Formula & Case & Theory & Remark & Result \\
\hline
V_O–N complex near the a-Al2O3/β-Ga2O3(-201) interface & 0.7 angstroms inside the Al2O3 (amorphous) from interface 2 & HSE06 & one site in one model; includes a wider rearrangement of the stack; an unsure charge correction; this method missed its lab check & (+5/+1) trap energy level above the β-Ga2O3 valence band (ET − EV) 1.91 eV; (+5/0) trap energy level above the β-Ga2O3 valence band (ET − EV) 1.94 eV \\
O vacancy near the amorphous SiO2/β-Ga2O3(-201) interface & 1.0 Å into the β-Ga2O3 from interface 1, at a site bonded to 3 Ga + 1 Si & r²SCAN & one site in one model; one charge is only metastable; not converged with the cell's size; the same calculation in HSE06 missed its lab check & (+2/+1) trap energy level above the β-Ga2O3 valence band (ET − EV) 3.03 eV \\